Relaxed structures from a DFT study of interstitial H in amorphous In-Ga-Zn oxide (In:Ga:Zn = 1:3:2)

They can include metastable forms and reference structures, such as a clean host or a free molecule. Learned potentials proposed many of the starting structures, and made any amorphous part.

A periodic cell (Ga36HIn12O96Zn24, charge +1), relaxed in r2SCAN:
169
Lattice="12.8947 0 0 0 12.8947 0 0 0 12.8947" pbc="T T T"
In 0.817 1.018 0.003
O 6.63 10.059 0.134
O 9.344 10.663 0.125
O 11.608 0.139 0.17
Ga 10.638 4.446 0.198
O 9.677 2.857 0.27
O 11.188 8.393 0.317
O 6.284 6.893 0.462
O 3.275 7.407 0.619
O 6.301 12.711 0.581
O 7.063 2.885 0.833
Zn 3.481 3.154 0.766
Ga 0.708 4.9 0.794
O 12.209 3.71 0.925
In 5.12 8.541 0.965
O 4.103 10.383 1.074
O 0.886 9.705 1.217
Zn 2.281 11.165 1.153
Ga 7.636 11.423 1.313
In 6.731 4.989 1.399
Ga 6.148 1.371 1.486
O 10.288 5.701 1.515
O 0.32 6.572 1.514
O 8.918 0.023 1.558
O 2.214 4.342 1.648
Ga 10.035 9.596 1.556
Ga 11.492 7.077 1.705
Zn 1.816 7.919 1.718
Ga 10.705 12.548 1.723
O 0.87 1.515 1.998
Zn 8.824 1.983 2.036
O 4.482 1.991 2.078
O 11.236 10.86 2.189
O 8.38 9.815 2.358
O 5.102 4.653 2.741
Zn 4.616 11.402 2.789
O 2.864 12.202 2.757
In 12.151 2.563 2.865
O 10.945 8.343 2.904
O 4.955 7.864 2.997
O 6.487 11.425 2.989
Zn 2.429 1.157 3.071
O 7.127 1.533 3.077
O 7.918 5.396 3.053
O 11.2 0.615 3.212
Ga 9.689 4.999 3.171
O 10.005 3.154 3.288
In 12.688 9.798 3.264
Ga 1.914 4.363 3.445
Ga 4.685 3.044 3.619
Ga 4.524 6.188 3.581
O 1.454 8.55 3.553
O 0.116 4.331 3.726
O 2.717 5.949 3.93
Ga 7.653 10.317 3.993
O 2.839 2.91 4.088
O 0.645 11.539 4.107
O 10.814 5.915 4.307
Ga 12.407 0.039 4.493
Ga 7.341 0.417 4.485
O 8.55 11.913 4.504
Zn 4.556 8.871 4.573
O 4.019 10.704 4.649
O 0.086 1.729 4.725
Zn 7.242 5.691 4.847
Ga 2.383 11.568 4.821
Ga 1.844 7.349 4.853
In 10.446 7.853 5.039
O 5.425 2.558 5.174
O 5.372 5.976 5.227
O 8.953 9.424 5.219
O 11.634 9.634 5.195
Zn 9.479 2.859 5.338
Ga 12.251 5.03 5.299
O 2.692 0.422 5.402
O 6.397 9.48 5.413
O 0.451 6.602 5.745
In 10.035 11.145 5.68
O 6.064 12.653 5.748
O 8.121 1.512 5.848
O 8.266 4.345 5.803
O 8.363 6.976 5.788
O 3.373 7.874 5.789
O 11.747 12.222 6.106
In 1.405 2.17 6.192
O 10.867 3.982 6.189
Zn 5.248 10.947 6.209
In 4.425 1.136 6.344
Zn 6.862 3.167 6.318
Ga 7.714 8.548 6.365
Zn 12.825 10.369 6.5
O 1.794 10.611 6.453
O 0.465 4.08 6.628
Ga 4.352 6.553 6.668
Zn 9.479 5.551 6.85
O 10.87 7.046 6.961
O 3.07 2.397 7.332
O 3.134 5.41 7.426
Zn 1.207 5.731 7.389
In 7.364 0.199 7.478
O 9.266 11.834 7.533
Ga 11.793 3.164 7.623
Zn 11.256 0.226 7.774
O 0.029 1.638 7.757
O 4.288 10.857 7.874
O 10.345 1.91 8.04
O 6.259 3.802 8.023
O 5.511 7.03 8.008
Ga 2.636 10.061 7.983
O 5.408 1.001 8.14
O 8.33 8.89 8.089
O 12.497 9.458 8.248
Ga 11.908 7.665 8.323
Ga 3.219 3.867 8.383
Zn 6.731 5.542 8.605
O 6.83 11.335 8.619
O 2.919 8.395 8.667
Ga 8.516 10.655 8.745
O 8.677 5.927 8.756
H 2.67 0.82 8.963
O 11.579 4.309 9.038
O 0.42 6.578 8.961
O 7.71 1.407 9.084
Ga 6.093 2.364 9.215
Ga 8.935 7.676 9.37
Ga 5.299 10.73 9.437
O 12.038 12.312 9.372
O 1.708 3.741 9.465
Ga 4.537 7.72 9.492
Zn 0.183 1.136 9.63
Ga 9.376 1.83 9.577
Ga 12.814 10.677 9.625
O 1.788 10.816 9.559
O 10.722 7.663 9.745
O 2.238 0.728 9.83
O 4.291 3.312 9.803
Zn 9.982 4.934 9.894
Zn 1.71 7.69 10.041
O 5.501 9.085 10.189
In 0.176 4.772 10.37
O 9.175 10.445 10.376
O 6.072 5.852 10.476
O 9.213 3.348 10.602
O 3.388 6.71 10.574
Zn 2.565 2.616 10.762
O 4.439 11.68 10.816
Ga 2.637 11.997 10.758
O 9.842 0.685 10.924
O 6.469 2.923 11.033
Ga 5.243 4.303 11.056
O 8.248 7.82 11.081
O 12.748 2.093 11.274
O 12.158 10.5 11.349
Zn 11.453 7.346 11.477
O 0.448 8.015 11.457
In 10.463 11.725 11.492
O 11.216 5.376 11.581
Ga 7.182 6.543 11.789
Zn 8.064 9.642 11.8
O 1.432 5.224 12.024
Zn 10.959 1.777 12.064
Ga 8.029 3.24 12.06
Ga 3.13 6.072 12.273
O 1.777 12.062 12.363
O 2.661 1.952 12.464
O 8.035 5.068 12.546
O 4.34 4.647 12.598
Ga 12.832 9.353 12.595
Zn 5.192 11.375 12.577

A periodic cell (Ga36HIn12O96Zn24, charge +1), relaxed in HSE06:
169
Lattice="12.8947 0 0 0 12.8947 0 0 0 12.8947" pbc="T T T"
O 9.332 10.649 0.146
O 11.595 0.113 0.184
O 9.7 2.869 0.247
Ga 10.661 4.449 0.194
O 6.62 10.038 0.155
O 11.185 8.408 0.321
O 6.275 6.886 0.471
O 3.276 7.416 0.608
O 6.325 12.705 0.58
O 7.107 2.883 0.844
Zn 3.478 3.142 0.756
Ga 0.713 4.908 0.778
O 12.22 3.721 0.926
In 5.115 8.535 0.981
O 4.105 10.38 1.089
O 0.871 9.712 1.214
Zn 2.284 11.165 1.171
Ga 7.633 11.415 1.331
In 6.76 4.995 1.411
Ga 6.179 1.368 1.478
O 10.305 5.703 1.508
O 0.312 6.573 1.498
O 8.926 0.015 1.573
O 2.206 4.337 1.635
Ga 10.034 9.6 1.58
Ga 11.494 7.088 1.694
Zn 1.8 7.924 1.694
Ga 10.708 12.546 1.743
O 0.85 1.507 1.969
O 4.529 2.009 2.039
Zn 8.831 1.987 2.026
O 11.231 10.859 2.218
O 8.382 9.816 2.377
O 5.135 4.658 2.741
Zn 4.604 11.395 2.805
O 2.852 12.21 2.785
In 12.164 2.558 2.853
O 10.949 8.339 2.904
O 7.946 5.409 3.046
O 4.95 7.856 3
O 6.483 11.414 2.991
Zn 2.343 1.145 3.135
O 7.139 1.52 3.078
O 11.213 0.626 3.22
Ga 9.713 5.005 3.164
O 10.02 3.162 3.28
In 12.687 9.793 3.274
Ga 1.921 4.347 3.43
O 1.43 8.528 3.542
Ga 4.701 3.033 3.588
Ga 4.529 6.179 3.581
O 0.125 4.303 3.734
O 2.724 5.93 3.914
O 2.864 2.903 4.048
Ga 7.649 10.324 4.002
O 0.646 11.519 4.124
O 10.82 5.918 4.314
Ga 12.413 0.026 4.487
Ga 7.345 0.425 4.497
O 8.541 11.913 4.522
Zn 4.571 8.859 4.587
O 0.198 1.681 4.666
O 4.013 10.689 4.66
Zn 7.257 5.712 4.836
Ga 1.847 7.328 4.829
Ga 2.387 11.568 4.839
In 10.453 7.856 5.039
O 5.427 2.565 5.157
O 5.38 5.98 5.223
O 8.963 9.428 5.221
O 11.628 9.636 5.196
Zn 9.467 2.875 5.33
Ga 12.255 5.019 5.295
O 2.703 0.412 5.436
O 6.41 9.486 5.423
O 0.463 6.58 5.725
In 10.025 11.146 5.685
O 8.26 4.356 5.796
O 8.371 6.993 5.788
O 3.37 7.846 5.769
O 6.061 12.666 5.751
O 8.118 1.515 5.86
O 11.722 12.235 6.086
In 1.385 2.158 6.224
O 10.869 3.978 6.19
Zn 5.246 10.959 6.21
In 4.427 1.165 6.332
Zn 6.858 3.176 6.316
Ga 7.732 8.563 6.369
Zn 12.817 10.373 6.504
O 1.786 10.622 6.467
O 0.455 4.069 6.63
Ga 4.348 6.537 6.661
Zn 9.476 5.565 6.844
O 10.878 7.06 6.954
O 3.066 2.417 7.311
O 3.131 5.405 7.429
Zn 1.204 5.733 7.374
In 7.352 0.204 7.478
O 9.254 11.826 7.531
Ga 11.778 3.171 7.636
Zn 11.238 0.229 7.766
O 0.01 1.647 7.753
O 4.278 10.876 7.878
O 6.299 3.794 8.04
O 5.489 7.014 8.012
Ga 2.628 10.087 7.994
O 5.412 1.027 8.118
O 10.34 1.915 8.061
O 8.328 8.898 8.097
Ga 11.896 7.678 8.327
O 12.494 9.462 8.255
Ga 3.208 3.866 8.386
Zn 6.729 5.545 8.621
O 6.821 11.34 8.603
O 2.91 8.416 8.653
O 8.683 5.933 8.759
Ga 8.503 10.664 8.753
H 2.697 0.781 8.97
O 0.415 6.591 8.951
O 7.701 1.369 9.106
O 11.588 4.313 9.05
Ga 6.105 2.362 9.22
O 12.063 12.305 9.322
Ga 8.926 7.677 9.375
Ga 5.293 10.744 9.432
O 1.707 3.749 9.474
Ga 4.518 7.742 9.47
Zn 0.187 1.107 9.622
Ga 9.362 1.813 9.588
Ga 12.805 10.679 9.63
O 1.782 10.812 9.58
O 10.711 7.684 9.743
O 2.251 0.709 9.825
O 4.293 3.312 9.79
Zn 9.982 4.92 9.899
Zn 1.705 7.714 10.035
O 5.495 9.095 10.158
In 0.191 4.818 10.346
O 9.137 10.473 10.392
O 6.072 5.835 10.489
O 9.188 3.341 10.589
O 3.382 6.749 10.574
Zn 2.571 2.599 10.749
O 4.439 11.673 10.825
Ga 2.64 11.987 10.771
O 9.866 0.667 10.913
O 6.463 2.915 11.044
Ga 5.239 4.292 11.053
O 8.229 7.813 11.079
O 12.758 2.033 11.281
O 12.135 10.526 11.35
O 0.43 8.057 11.441
Zn 11.45 7.358 11.474
In 10.428 11.716 11.531
O 11.225 5.384 11.578
Ga 7.164 6.541 11.797
Zn 8.05 9.631 11.814
O 1.42 5.258 12.01
Zn 10.968 1.749 12.072
Ga 8.031 3.249 12.06
Ga 3.131 6.085 12.258
O 1.785 12.057 12.374
O 2.654 1.946 12.453
O 8.022 5.071 12.55
O 4.308 4.644 12.567
Ga 12.815 9.379 12.593
Zn 5.2 11.37 12.592
In 0.827 1.002 12.887
